According to r2SCAN, the calcium iridium rhodium germanide Ca2IrRhGe4 (Amm2) has a DOS near E_F (about ±0.4 eV) of 0.395 states/eV per atom.
According to HSE06, the (010) surface of strontium aluminum titanium oxide SrAl2TiO6 (C2/c) (11.0 Å thick layer) has an E_vac − E_CBM of 3.44 eV.
At the HSE06 level, a neutral Li vacancy (site 5 of 5) in Li3VF6 (C2/c) (60-atom cell) shows a calculated widest band gap in the vicinity of the Fermi level of 2.043 eV, a calculated HOMO-LUMO energy gap ΔE_HL of 0.071 eV, a total spin moment per cell of 11 Bohr magnetons and a maximum spin magnetic moment on a single atom of 1.637 Bohr magnetons.
At the HSE06 level, Se on the P site (Se_P) (next to 1 Al and 3 In) in In3Al2NP4 (Cm) (1/12 substitution) shows a calculated widest band gap in the vicinity of the Fermi level of 0.865 eV and a calculated HOMO-LUMO energy gap ΔE_HL of 0.000 eV.
At the HSE06 level, a neutral Ag-on-Ca antisite (site 1 of 2) in Ca2YAgSe4 (P2/m) (32-atom cell, from the pure elements) (remark: doubtful: it includes the strain energy of another functional's geometry) shows a defect formation energy of 4.88 eV.
According to r²SCAN+SOC, Al substituting for In (next to 4 Ag and 8 Ti) in Ti4AgIn3 (Fmmm) (1 in 12) (remark: doubtful: it includes the strain energy of another functional's geometry) has a ΔE_sub of -0.15 eV.
According to r²SCAN+rVV10, Sr6Pt2Au intermetallic (P-31m) has a formation energy from the elements of -0.61 eV/atom.
According to r2SCAN, PbGe3Si14C2 (Pm) has a mixing energy relative to Ge2Si7C and Pb2Si7C in the R3m structure of 41.22 meV/atom.
According to SOGGA, ordered Mg0.5Cd0.5Te0.75S0.25 (Cm) has an electron effective mass of 0.14 m_0.
At the r2SCAN level, the (110) surface of MgLa2Al intermetallic (P4/mmm) (8.0 Å thick layer) shows a surface energy σ of 0.86 J m-2.
At the r²SCAN+SOC level, the (10-11) surface of palladium tin antimonide Pd2Sn4Sb (R-3m) (7.7 Å thick layer) (remark: doubtful: it includes the strain energy of another functional's geometry) shows a surface energy σ of 0.49 J m-2.
At the r2SCAN level, the (110) surface of Pd4AuZn5 intermetallic (P4/mmm) (4.1 Å thick layer) shows a vacuum work function of 4.59 eV.